formula & symmetry & method & remark & E$_{mix}$ (ref. CuInO$_2$ and CuScO$_2$, both R$\bar{3}$m) [meV per atom] \\
\hline
In$_2$ScCu$_3$O$_6$ & #12 & LAK & doubtful: it includes the strain energy of another functional's geometry & 16.84 \\